r²SCAN on r²SCAN+rVV10 geometries run on Si0.5Ge0.5(100)(2×1) surface with one hydrogen atom bonded to each end of every dimer, surface Ge atom (bonded to H and 2 Ge, and to Ga of the adsorbate; 0.2 Å above the adsorbate-free surface's top heavy atom) beside reacted GaMe3 (split into C2H6Ga (on Ge) and CH3 (on Si)), coverage 0.82 per nm² (remark: one random arrangement of the alloy; other products may be lower) finished: ground-state Bader charge of Ge = 0.14 e, Bader charge on Ge in the core-hole state, including the charge of the hole = -0.09 e
r2SCAN run on extra ruthenium atom in a borosilicate glass with four B to 15 Si atoms, charge +1, mean over cells (remark: the glass is a bond-switching model) finished: Q_Bader(Ru) at the initial minimum of the migration path = 0.80 e, net spin moment at the start of migration = 3 μ_B, minimum Ru–neighbour separation at the beginning of the migration path = 2.42 Å, network deformation energy of the glass in the initial configuration of the diffusion hop = 0.46 eV
r²SCAN on r²SCAN+rVV10 geometries run on O(2×2)/Ru(0001) surface with hcp-site O at 1/4 ML coverage, N atom (bonded to 3 F, and to Ru of the surface) of intact adsorbed NF3, coverage 0.99 per nm² (remark: at best metastable, as a reacted form is lower) finished: ground-state Bader charge of N = 0.77 e, Bader charge on N in the core-hole state, including the charge of the hole = 0.33 e, gain in QTAIM electron population of the adsorbate due to the core hole (exaggerates the charge transfer) = 1.01
r²SCAN+rVV10 run on HfO2 in the tetragonal P42/nmc structure with La replacing 3.12% of the cations and F replacing 1.56% of the anions, stress-free, one quasi-random Hf31LaO63F cell (remark: this method missed its lab check) finished: ΔE relative to the polar Pca2_1 phase = 71.9 meV per formula unit
HSE06 on r²SCAN geometries run on amorphous In-Ga-Zn oxide (In:Ga:Zn = 3:1:2), Zn atom (neighbours O at 1.92, 2.00, 2.05 and 2.05 Å; H at 1.90 Å; nearest metal Ga at 3.00 Å; 1.9 Å from the defect) at interstitial H (charge 0; as H on metal; nearest metals Zn at 1.9 Å, In at 2.1 Å, In at 2.4 Å, Zn at 2.8 Å and In at 3.3 Å) (remark: a learned potential made the glass; the structure isn't a minimum in HSE06; the isotropic part lacks core polarization; this form is never the stable one in HSE06) finished: zinc-67 isotropic hyperfine constant = -28.3 MHz, smallest-magnitude ⁶⁷Zn A-tensor principal component = -19.0 MHz, intermediate-magnitude principal component of the zinc-67 hyperfine interaction = -29.4 MHz, largest-magnitude ⁶⁷Zn A-tensor principal component = -36.6 MHz
ωB97M-V without VV10//ωB97X-D3(BJ) run on gaseous TiCpCl2, name: dichloro(cyclopentadienyl)titanium (remark: not checked against measurements) finished: α_iso (static, electronic) = 16.6 Å^3
r²SCAN-D4//ωB97X-D3(BJ) run on gas-phase silylation Cu(dmap)2 + SiH4 → Cu(SiH3)(dmap) + Hdmap, Hdmap: 1-dimethylamino-2-propanol, dmap: 1-dimethylamino-2-propoxide (remark: not checked against measurements; the saddle lies below the separated products) finished: H(TS) − H(separated reactants) at 298 K on the doublet (S = 1/2) surface = 82.1 kJ/mol
r2SCAN run on wurtzite ZnO with Mg on 16.7% of the cation sites, (0001) film at -2% biaxial strain, one quasi-random Zn40Mg8O48 cell (remark: the same calculation in r2SCAN+rVV10 missed its lab check) finished: high-frequency dielectric constant perpendicular to the c axis = 3.91, electronic contribution-only relative permittivity ε∞,33, 3 ∥ c = 4.05